Simulation summary

Calculations on the gas-phase formation of Sc(CH$_{3}$O)$_{3}$ and HCl from Sc(CH$_{3}$O)$_{2}$Cl and CH$_{3}$OH by protonolysis with collision-limit rate theory on r2SCAN-D4//ωB97X-D3(BJ) (remark: the same calculation in ωB97M-V missed its lab check on rates; no saddle was found, and the real rate may be far lower) yield a log10 of an upper bound on the high-pressure-limit rate coefficient in cm³ molecule⁻¹ s⁻¹ at 100 °C of -16.3, a log10 of an upper bound on the high-pressure-limit rate coefficient in cm³ molecule⁻¹ s⁻¹ at 200 °C of -15.0, a log10 of an upper bound on the high-pressure-limit rate coefficient in cm³ molecule⁻¹ s⁻¹ at 300 °C of -14.1 and a log10 of an upper bound on the high-pressure-limit rate coefficient in cm³ molecule⁻¹ s⁻¹ at 400 °C of -13.5.